Calculated properties

| Crystal | Space group | Functional | Result |
|---|---|---|---|
| MoFeRhPt | I-4m2 | r2SCAN meta-GGA | electric field gradient (EFG) Vzz at molybdenum nuclei 1.69 ×10²¹ V/m²; Mo quadrupolar coupling constant CQ (absolute value) 0.900 MHz; highest Mo NQR frequency 0.270 MHz |
| Mg2ZnRuO6 | R3 | r2SCAN meta-GGA | Mg RMS displacement per axis at 298 K 0.078 angstrom; Zn RMS displacement per axis at 298 K 0.087 angstrom; Ru RMS displacement per axis at 298 K 0.061 angstrom; O RMS displacement per axis at 298 K 0.081 angstrom |
| FeAl2Si2 | C2/m | r2SCAN meta-GGA | electric field gradient (EFG) Vzz at iron nuclei 2.10 ×10²¹ V/m²; iron electric field gradient (EFG) asymmetry parameter 0.94 |
| Ti3PdPt2In2Al | Amm2 | r2SCAN meta-GGA | electric field gradient (EFG) Vzz at platinum nuclei 19.2 ×10²¹ V/m²; platinum electric field gradient (EFG) asymmetry parameter 0.36 |